Calculated properties

Task: estimate the r2SCAN+rVV10 shifted to the HSE06 gap result for Cl1 Cs1 F2 Ge1 (No. 11).
Answer: refractive index extrapolated to infinite wavelength 1.71, high-frequency dielectric constant ε_∞ 2.91, refractive index at a wavelength of 589 nm 1.75, long-wavelength birefringence 0.235, birefringence value (Δn) at λ = 589 nm 0.280 and constringence 24